At the r2SCAN+rVV10 level, the W(110)/wz-AlN(0001)/W(110) heterostructure under short-circuit conditions (10 cation planes thick, bcc W strained to fit the film, abrupt single-domain model, planes counted from the interface that the polarization points away from) (remark: not checked against measurements) shows an out-of-plane polar cation-anion offset in cation plane 1 of 0.60 Å, an out-of-plane polar cation-anion offset in cation plane 2 of 0.59 Å, an out-of-plane polar cation-anion offset in cation plane 3 of 0.60 Å, an out-of-plane polar cation-anion offset in cation plane 4 of 0.60 Å, an out-of-plane polar cation-anion offset in cation plane 5 of 0.60 Å and an out-of-plane polar cation-anion offset in cation plane 6 of 0.60 Å.

According to r2SCAN+rVV10, (111)-oriented polar orthorhombic Hf0.5Zr0.5O2 (space group Pca2_1) between short-circuited nitrogen-terminated WN(0001) electrodes (6 cation planes thick, ordered alloy, NiAs-type WN strained to fit the film, abrupt single-domain model, polarization counted from cubic fluorite, planes counted from the interface that the polarization points away from) (remark: not checked against measurements; an electrode reconstructed) has an out-of-plane polar cation-anion offset in cation plane 1 of 0.16 Å, an out-of-plane polar cation-anion offset in cation plane 2 of 0.19 Å, an out-of-plane polar cation-anion offset in cation plane 3 of 0.19 Å, an out-of-plane polar cation-anion offset in cation plane 4 of 0.19 Å, an out-of-plane polar cation-anion offset in cation plane 5 of 0.19 Å and an out-of-plane polar cation-anion offset in cation plane 6 of 0.28 Å.

At the r2SCAN+rVV10 level, a short-circuited metal-ferroelectric-metal capacitor of P4mm PbTiO3(001) with RuO2-terminated SrRuO3(001) as the metal (tFE = 17 cation layers, PbO-terminated, film strain εxx = εyy = -2%, cubic perovskite SrRuO3 strained to the FE lattice, sharp interfaces, single domain, layer index starting at the interface at the tail of P) (remark: not checked against measurements) shows an out-of-plane polar cation-anion offset in cation plane 1 of 0.47 Å, an out-of-plane polar cation-anion offset in cation plane 2 of 0.38 Å, an out-of-plane polar cation-anion offset in cation plane 3 of 0.49 Å, an out-of-plane polar cation-anion offset in cation plane 4 of 0.38 Å, an out-of-plane polar cation-anion offset in cation plane 5 of 0.49 Å and an out-of-plane polar cation-anion offset in cation plane 6 of 0.38 Å.

According to r2SCAN+rVV10, a metal-ferroelectric-metal stack of (001)-oriented P4mm KNbO3 and Pd(001) electrodes at zero bias (17 cation planes thick, ending in KO, fcc Pd strained to fit the film, abrupt single-domain model, planes counted from the interface that the polarization points away from) (remark: not checked against measurements) has an out-of-plane polar cation-anion offset in cation plane 1 of 0.31 Å, an out-of-plane polar cation-anion offset in cation plane 2 of 0.07 Å, an out-of-plane polar cation-anion offset in cation plane 3 of 0.09 Å, an out-of-plane polar cation-anion offset in cation plane 4 of 0.11 Å, an out-of-plane polar cation-anion offset in cation plane 5 of 0.07 Å and an out-of-plane polar cation-anion offset in cation plane 6 of 0.12 Å.

At the r2SCAN+rVV10 level, a shorted capacitor of wurtzite AlN (0001) between C-ended TaC(111) electrodes (8 cation planes thick, rock-salt TaC strained to fit the film, abrupt single-domain model, planes counted from the interface that the polarization points away from) (remark: not checked against measurements) shows an out-of-plane polar cation-anion offset in cation plane 1 of 0.57 Å, an out-of-plane polar cation-anion offset in cation plane 2 of 0.62 Å, an out-of-plane polar cation-anion offset in cation plane 3 of 0.61 Å, an out-of-plane polar cation-anion offset in cation plane 4 of 0.61 Å, an out-of-plane polar cation-anion offset in cation plane 5 of 0.61 Å and an out-of-plane polar cation-anion offset in cation plane 6 of 0.61 Å.

According to r2SCAN+rVV10, a shorted MIM structure with VN(001) plates and a (001)-oriented P4mm BaTiO3 insulator (17 cation planes thick, ending in BaO, rock-salt VN strained to fit the film, abrupt single-domain model, planes counted from the interface that the polarization points away from) (remark: not checked against measurements) has an out-of-plane polar cation-anion offset in cation plane 1 of 0.61 Å, an out-of-plane polar cation-anion offset in cation plane 2 of 0.26 Å, an out-of-plane polar cation-anion offset in cation plane 3 of 0.22 Å, an out-of-plane polar cation-anion offset in cation plane 4 of 0.20 Å, an out-of-plane polar cation-anion offset in cation plane 5 of 0.17 Å and an out-of-plane polar cation-anion offset in cation plane 6 of 0.18 Å.

According to r2SCAN+rVV10, a short-circuited RuAl/BaTiO3/RuAl (001) heterostructure with Ru-terminated RuAl and with BaTiO3 in the tetragonal P4mm phase (16 cation planes thick, ending in TiO2 below and BaO above, CsCl-type RuAl strained to fit the film, abrupt single-domain model, polarized toward the top interface, planes counted from the interface that the polarization points away from) (remark: not checked against measurements; the electrode is strained by up to 5.9%) has an out-of-plane polar cation-anion offset in cation plane 1 of 0.04 Å, an out-of-plane polar cation-anion offset in cation plane 2 of 0.07 Å, an out-of-plane polar cation-anion offset in cation plane 3 of 0.09 Å, an out-of-plane polar cation-anion offset in cation plane 4 of 0.07 Å, an out-of-plane polar cation-anion offset in cation plane 5 of 0.09 Å and an out-of-plane polar cation-anion offset in cation plane 6 of 0.07 Å.

According to r2SCAN+rVV10, the Ta(110)/wz-Al0.67Sc0.33N(0001)/Ta(110) heterostructure under short-circuit conditions (8 cation planes thick, ordered alloy with zigzag chains of the rarer cation, bcc Ta strained to fit the film, single domain, planes counted from the interface that the polarization points away from) (remark: not checked against measurements; the electrode is strained by up to 5.2%; an interface reacted) has an out-of-plane polar cation-anion offset in cation plane 1 of 1.03 Å, an out-of-plane polar cation-anion offset in cation plane 2 of 0.50 Å, an out-of-plane polar cation-anion offset in cation plane 3 of 0.51 Å, an out-of-plane polar cation-anion offset in cation plane 4 of 0.51 Å, an out-of-plane polar cation-anion offset in cation plane 5 of 0.51 Å and an out-of-plane polar cation-anion offset in cation plane 6 of 0.51 Å.